crystal; symmetry; functional; result
SrCaFeNbO6; F-43m; DFT-PBE; volume 12 A^3/atom
PbMnTi2O6; No. 123; DFT-PBEsol; E_form -2.2 eV per atom